Simulation summary

SevenNet-l3i5 (machine-learned potential) run on monoclinic NiTi7Si8 in Pm, biaxially strained by -2.4% in the (001) plane finished: elastic strain energy = 14.62 meV atom⁻¹, average in-plane normal stress (+ tensile, − compressive) = -6.991 GPa
MACE-MPA-0+D3(BJ) (machine-learned potential) run on cubic ordered Ba0.5Sr0.5HfO3 in Fm-3m, -3.6% biaxial (001) strain at constant perpendicular cell length finished: elastic strain energy = 54.85 meV atom⁻¹, average in-plane normal stress (+ tensile, − compressive) = -18.88 GPa